When a sheet of Mn2CoO6 (space group C2/m) (2 layers) is calculated with r2SCAN (remark: not the ground state), the E<sub>vac</sub> − E<sub>VBM</sub> is 8.4 eV.

When a (311) slab of purple plague (AuAl<sub>2</sub>) (space group No. 225) (9.1-Å-thick slab) is calculated with r2SCAN+SOC, the workfunction is 4.7 eV.